Computed values

Compound  Symmetry  System  Theory  Formation enthalpy [eV]
tetragonal Rh₃WMg₂  P4/mmm  neutral Oᵢ, pure-element reservoirs, 24-atom supercell  DFT (PBEsol)  -2.0